When orthorhombic TiNb14Cr in Cmmm is calculated with r²SCAN, the free-carrier plasma frequency is 5.47 eV, the Fermi velocity vF (rms) is 4.18 ×10⁵ m/s, the λ × ρ0 is 7.53 ×10⁻¹⁶ Ω m², the smallest principal plasma frequency is 4.51 eV, the highest plasma frequency ωp in any direction is 6.62 eV and the best-axis ρλ is 5.24 ×10⁻¹⁶ Ω m².